Q: What does LC-ωPBE-D3(BJ)/SMD//B3LYP-D4 give for water-induced Si–O bond scission in aqueous Si(OH)₃-OSi(OSiH₃)₃ (a molecular model of SiO₂) (associative mechanism, in pure water, 3 extra water molecules treated explicitly) (remark: this method missed its lab check; in ωB97M-V/SMD it lies below a neighboring minimum, so is no barrier from that side)?
A: The Gibbs free energy change at 25 °C from the separated reactants to transition state 1 (Si-O bond-forming step) is 53.1 kJ mol⁻¹, the relative Gibbs energy of TS2 (hydrogen transfer, 25 °C, separated reactants as zero) is 72.5 kJ mol⁻¹ and the free energy of the Si–O bond-breaking transition state TS4 relative to the isolated reactants at 25 °C is 76.5 kJ mol⁻¹.

Q: What does r2SCAN-D4/SMD//B3LYP-D4 give for the Si(CH₂NH₂)(OH)₂-OSiH₃ cluster (modelling a low-k film or a silane monolayer) undergoing H₃O⁺-assisted hydrolysis of its Si-O bond in water (3 extra explicit H2O, [etchant] = 1 M, associative pathway) (remark: this method missed its lab check; in ωB97M-V/SMD it lies below a neighboring minimum, so is no barrier from that side)?
A: The G(TS1) − ΣG(isolated reactants) at 25 °C (Si–O bond formation and 2 H transfers) is 7.1 kJ mol⁻¹ and the free energy of the second transition state (Si–O bond breaking and hydrogen transfer) with respect to the isolated reactants at 25 °C is 17.0 kJ mol⁻¹.

Q: What does ωB97M-V/C-PCM//B3LYP-D4 give for H₂O₂-mediated oxidation of the Si-Si bond of SiF₃-SiF₃ (cluster model for Si) in water (stepwise oxidation mechanism, 3 additional explicit waters, etchant concentration 1 mol/L) (remark: this method missed its lab check; in ωB97M-V/SMD it lies below a neighboring minimum, so is no barrier from that side)?
A: The Gibbs free energy change at 25 °C from the separated reactants to transition state 1 (Si-O bond-forming step) is 4.8 kJ mol⁻¹, the Gibbs energy of the second transition state relative to the separated reactants (25 °C) is 7.0 kJ/mol and the fourth-TS Gibbs energy measured from the separated reactants, Si-O forms and H transfer, 25 °C is -0.8 kJ mol⁻¹.

Q: What does ωB97M-V/SMD//B3LYP-D4 give for the aqueous cleavage of the Si-N bond of Si(NH2)2F-NHSiH3 (a cluster model of silicon nitride) by H3PO4 with H3O⁺ (3 further explicit waters, etchant at 1 mol/L, its parts already together, associative path) (remark: this method missed its lab check; in ωB97M-V/SMD it lies below a neighboring minimum, so is no barrier from that side)?
A: The Gibbs free energy change at 25 °C from the separated reactants to transition state 1 (Si-O bond-forming step) is -8.7 kJ mol⁻¹.